Calculated properties

r²SCAN+rVV10 run on (101)-oriented alpha-cristobalite SiO2 with 4.9 Q3 Si-OH surface sites per nm², band of the antisymmetric deformation of CH3 bonded to C (2 modes per cell) at the reacting site after the step O-MoCl4* + AlEt3 → O-MoEtCl3* + AlEt2Cl (earlier: MoCl5 binds at O-H and loses Cl as HCl), 1.6 nm² cell (remark: such values missed their lab check in r2SCAN+rVV10; the product may have lower forms) finished: harmonic wavenumber of the band's lowest mode = 1468 cm-1, harmonic wavenumber of the band's highest mode = 1480 cm-1
r²SCAN+rVV10 run on hydroxyl-terminated α-Al2O3(0001) (15.3 μ-OH/nm²), band of the rock of CH3 bonded to Si (mixed with the bend of OH bonded to two Al; the highest in wavenumber of 3 such; 3 modes per cell) at the reacting site before the step O-SiMe3* + TiCl4 → O-TiCl3* + SiMe3Cl (earlier: SiMe3(NMe2) binds at O-H and loses NMe2 as HNMe2), 1.4 nm² cell (remark: such values missed their lab check in r2SCAN+rVV10) finished: harmonic wavenumber of the band's lowest mode = 807 cm-1, harmonic wavenumber of the band's highest mode = 852 cm-1
r²SCAN+rVV10 run on AlN(10-10), with one OH on each top Al and one H on each top N, band of the bend of NH bonded to three Al (mixed with the bend of OH bonded to Al and Mo; the 2nd highest in wavenumber of 3 such; 2 modes per cell) at the reacting site after the step O-H* + MoO2Cl2 → O-MoO2Cl* + HCl, 0.9 nm² cell (remark: the product may have lower forms) finished: harmonic wavenumber of the band's lowest mode = 945 cm-1, harmonic wavenumber of the band's highest mode = 955 cm-1
r²SCAN+rVV10 run on otherwise hydrogen-covered silicon (110) face, band of the Si-H stretch of SiH bonded to three Si (2 modes per cell) at the reacting site after the step PH3(g) → PH2* + H* (at two bonded surface atoms (bare Ge and bare Ge)), 1.3 nm² cell (remark: the product may have lower forms) finished: harmonic wavenumber of the band's lowest mode = 2162 cm-1, harmonic wavenumber of the band's highest mode = 2168 cm-1
r²SCAN+rVV10 run on clean Mo(110) surface, band of the C-H stretch of CH3 bonded to N (the higher in wavenumber of 2 such; 2 modes per cell) at the reacting site before the step NMe2* → MeN=CH2* + H* (earlier: NMe2 is adsorbed alone), 1.1 nm² cell (remark: such values missed their lab check in r2SCAN+rVV10) finished: harmonic wavenumber of the band's lowest mode = 2976 cm-1, harmonic wavenumber of the band's highest mode = 2980 cm-1
r²SCAN+rVV10 run on Si0.5Ge0.5(100) decorated with OH on each dimer's Si atom and H on its Ge atom, zigzag along the row, band of the symmetric N-C stretch of CH3 bonded to N (3 modes per cell) at the reacting site after the step O-H* + Hf(NMe2)4 → O-Hf(NMe2)3* + HNMe2, 1.2 nm² cell (remark: one random arrangement of the alloy; the product may have lower forms) finished: harmonic wavenumber of the band's lowest mode = 958 cm-1, harmonic wavenumber of the band's highest mode = 963 cm-1
r²SCAN+rVV10 run on clean Al(111) surface, band of the antisymmetric deformation of CH3 bonded to N (4 modes per cell) at the reacting site after the step SiMe3* → SiMe2* + Me* (earlier: SiMe3(NMe2) dissociates at its bond to NMe2), 1.1 nm² cell (remark: such values missed their lab check in r2SCAN+rVV10; the product may have lower forms) finished: harmonic wavenumber of the band's lowest mode = 1453 cm-1, harmonic wavenumber of the band's highest mode = 1487 cm-1
r²SCAN+rVV10 run on clean Au(111) surface, band of the antisymmetric C-H stretch of CH3 bonded to Si (6 modes per cell) at the reacting site after the step SiMe3(NMe2) → SiMe3* + NMe2*, 1.2 nm² cell (remark: such values missed their lab check in r2SCAN+rVV10; the real surface's full reconstruction is left out; the product may have lower forms) finished: harmonic wavenumber of the band's lowest mode = 3069 cm-1, harmonic wavenumber of the band's highest mode = 3101 cm-1